We ran LAK on r2SCAN geometries on an O atom (bonded to 1 In, 1 Ga and 2 Zn; 3.09 Å from the defect) at an O vacancy (charge 0; the missing O was bonded to 3 In; nearest metals In at 1.7 Å, In at 1.8 Å, In at 2.1 Å, Zn at 3.1 Å and In at 3.2 Å) in am-InGaZnO₄ (remark: such values missed their lab check; a learned potential made the glass) and found that its C_Q (e²qQ/h) of ¹⁷O is -1.75 MHz.
We ran rev-vdW-DF2//r2SCAN+rVV10 on the reaction WF6 → WF5* + F* (dissociative adsorption) on clean wurtzite ZnO(101̄0) surface (1.34 nm² cell) (remark: not checked against measurements) and found that its E_ads before reaction (negative = bound) is -1.55 eV and its reaction energy relative to the separated reactants is -1.51 eV.
We ran scalar-relativistic MP2 on a pair of neutral V and Sb atoms in vacuum (lowest electronic state found, relative to the separate atoms) (remark: not checked against measurements) and found that its potential energy of interaction with the atoms 0.25 Å apart is 11849.9 eV, its potential energy of interaction with the atoms 0.3 Å apart is 7621.2 eV, its potential energy of interaction with the atoms 0.35 Å apart is 5138.3 eV, its potential energy of interaction with the atoms 0.4 Å apart is 3602.6 eV, its potential energy of interaction with the atoms 0.45 Å apart is 2613.9 eV and its potential energy of interaction with the atoms 0.5 Å apart is 1937.5 eV.
When the reaction O-H* + AlMe3 → O-AlMe2* + CH4 (first ligand exchange) on hydroxylated (0001) surface of α-Al₂O₃ with a bridging OH density of 15.3 nm⁻² (1.37 nm² cell) is calculated with HSE06-D3(BJ)//r2SCAN+rVV10 (remark: r2SCAN+rVV10 missed its lab check on barriers), the forward reaction barrier from the adsorbed state is 0.86 eV, the transition state energy with respect to the isolated reactants is -0.92 eV and the energy barrier of the reverse surface reaction, from adsorbed products is 1.93 eV.